Simulation summary

PBE0-D3(BJ)//ωB97X-D3(BJ) predicts that gaseous GeCl3(NMe2) (name: trichloro(dimethylamino)germane) (remark: not checked against measurements) has a vertical ionization potential of 9.02 eV, an adiabatic ionisation energy of 8.32 eV, an AEA of 1.43 eV and an anion VDE of 3.03 eV.